DFT results

Compound & Space group & Method & Result \\
\hline
KAsP2O8 & R-3 & r2SCAN meta-GGA & energy above the hull (EAH) 0.0 meV atom⁻¹; E_coh per atom 4.82 eV per atom; density ρ 3.23 g/cm³ \\
orthorhombic Sc3Sb2Se & Immm & r2SCAN meta-GGA & shear modulus 46.4 GPa; Young's modulus of elasticity 115 GPa; Poisson ratio (ν) 0.24; density ρ 5.32 g/cm³; bulk modulus 74.4 GPa; elastic anisotropy index Aᵁ 0.71 \\
Ca2Au2Zn3 & C2/m & r2SCAN meta-GGA & gold 5d occupation number per atom 9.8; barycentre of the filled part of the Au 5d band referenced to the Fermi energy -5.02 eV; zinc 3d occupation number per atom 10; barycentre of the filled part of the Zn 3d band referenced to the Fermi energy -7.50 eV \\
orthorhombic CaZn3O4 & Amm2 & r2SCAN meta-GGA & calculated electronic band gap 1.68 eV \\
CuMg2(PO4)2 & P-1 & r²SCAN+U & energy above the hull (EAH) 0.0 meV atom⁻¹; density ρ 3.50 g/cm³ \\
orthorhombic TiP2 & Pnma & r2SCAN meta-GGA & Drude plasma frequency 2.04 eV; Fermi velocity v_F (rms) 3.54 ×10⁵ m/s; ρ·λ 45.3 ×10⁻¹⁶ Ω m²; ω_p,min 1.70 eV; largest principal plasma frequency 2.25 eV; resistivity–mean free path product along the best axis 37.5 ×10⁻¹⁶ Ω m² \\
orthorhombic LaHgSi & Cmcm & r2SCAN meta-GGA & calculated band gap with SOC 0.00 eV \\
tetragonal BaPdPtIn2 & P4/nmm & r2SCAN meta-GGA & N(E_F) 0.57 per eV per atom \\
tetragonal K3CdCl5 & I4/mcm & r²SCAN+rVV10 & hole effective mass m_h* in the (001) plane 5.6 m_e; effective hole mass along the crystallographic c axis 17 m_e \\
Y4Fe3Ga16 & P4/mmm & r2SCAN meta-GGA & heat of formation -0.44 eV per atom \\
monoclinic Zr2TiPd4P4 & Pm & r2SCAN meta-GGA & bulk modulus K 152 GPa \\
tetragonal EuBi3V4O16 & P-4m2 & r2SCAN meta-GGA & heat of formation -2.33 eV per atom \\
C4H8CuN4O8 & C2/c & r²SCAN+rVV10 & nitrogen 2p occupation number per atom 2.5; normalized first moment of the occupied N 2p projected density of states about the VBM -6.33 eV; hydrogen 1s occupation number per atom 0.5; normalized first moment of the occupied H 1s projected density of states about the VBM -6.91 eV \\
cubic CaAu4Sb & F-43m & r2SCAN meta-GGA & average Bader charge of Ca 1.48 e; average Bader charge of Au -0.36 e; average Bader charge of Sb -0.04 e \\
hexagonal Ca3PdIn3Sn2 & P-62m & r2SCAN meta-GGA & average Bader charge of Ca 1.37 e; average Bader charge of Pd -1.15 e; average Bader charge of In -0.10 e; average Bader charge of Sn -1.32 e \\
orthorhombic Pb2CuPaS5 & Cmc21 & r²SCAN shifted to the HSE06 gap & calculated excess of the optical onset over the energy gap 0.43 eV; direct-transition absorption onset at α = 10 × 10⁴ cm⁻¹ 2.73 eV; direct contribution to the absorption coefficient at 589 nm 0.71 per μm; limiting efficiency of a 0.5-micrometre-thick solar cell based on the direct absorption spectrum 16.5 % \\
AcAuAsH & P3m1 & r2SCAN meta-GGA & normalized first moment of the occupied As 4s projected density of states about the VBM -11.25 eV; arsenic 4p occupation number per atom 3.8; normalized first moment of the occupied As 4p projected density of states about the VBM -3.13 eV; hydrogen 1s occupation number per atom 1.1; normalized first moment of the occupied H 1s projected density of states about the VBM -5.12 eV \\
monoclinic KNbOCl4 & C2 & r²SCAN+SOC & r2SCAN+SOC band gap 2.82 eV \\
monoclinic Rh2Pt6Zn & C2/m & r2SCAN meta-GGA & heat of formation -0.15 eV per atom \\
orthorhombic BaLaAuSeS2 & Cmcm & r²SCAN+rVV10 & average volume per atom 26.9 A^3/atom \\
tetragonal Rh2PtZn & I-4m2 & r2SCAN meta-GGA & average volume per atom 14.0 A^3/atom \\
ZrCu4Al8 & I4/mmm & r2SCAN meta-GGA & Cu quadrupolar coupling magnitude 10.4 MHz; highest nuclear quadrupole resonance frequency of copper 5.36 MHz \\
rhombohedral Li3Mg5PbSb3 & R3m & r²SCAN+rVV10 shifted to the HSE06 gap & ordinary-ray index of refraction at a wavelength of 589 nm 4.24; refractive index n in the crystallographic c direction at λ = 589 nm 3.89 \\
rhombohedral Hf2Co17 & R-3m & r2SCAN meta-GGA & hafnium 5d occupation number per atom 3.1; barycentre of the filled part of the Hf 5d band referenced to the Fermi energy -2.97 eV; cobalt 3d occupation number per atom 7.8; barycentre of the filled part of the Co 3d band referenced to the Fermi energy -2.95 eV \\
tetragonal NaInSnF6 & P42nm & r2SCAN meta-GGA & splitting of the top two valence bands 0.00 eV \\
tetragonal YPd4In8 & I4/mmm & r2SCAN meta-GGA & bare conduction-electron plasma energy E_p 4.53 eV; lowest bare plasma energy over all polarisations 4.34 eV; energy of the lowest plasmon mode 12.11 eV; plasmonic quality factor −ε_1/ε_2 at 633 nm 0.24; percentage of solar radiation absorbed by an opaque slab 37 %; VLT (10 nm film) 20 % \\
orthorhombic Cs2AgCdCl5 & Cmc21 & r²SCAN+rVV10 & energy above the hull (EAH) 48 meV atom⁻¹; E_coh per atom 3.07 eV per atom; density ρ 3.97 g/cm³ \\
orthorhombic CsPu3F9 & Amm2 & r²SCAN shifted to the HSE06 gap & refractive index n (λ → ∞) 1.74; optical permittivity ε_opt 3.03; birefringence Δn at long wavelengths 0.203; birefringence Δn at 589 nm 1.182; direct-transition absorption onset at α = 1 × 10⁴ cm⁻¹ 1.70 eV; calculated excess of the optical onset over the energy gap 0.54 eV \\
tetragonal Ba2Ag4In3Ga & P-4m2 & r2SCAN meta-GGA & σ_abs/V for a small spherical nanoparticle in water at λ = 400–700 nm 33 μm²/μm³; σ_abs/V for a small spherical nanoparticle in water at λ = 700–1350 nm 4.4 μm²/μm³ \\
tetragonal Ti4CoZn3 & P4/mmm & r2SCAN meta-GGA & elastic constant C11 175 GPa; elastic constant C12 72.5 GPa; elastic constant C13 124 GPa; elastic constant C33 123 GPa; elastic constant C44 109 GPa; elastic constant C66 79.3 GPa \\
orthorhombic Rb2CrBr2Cl2 & Cmce & r²SCAN+U+rVV10 & conduction-band effective mass 2.60 m_e \\
hexagonal Mg3CrN3 & P63/mmc & r2SCAN meta-GGA & calculated minimum direct energy gap 0.36 eV \\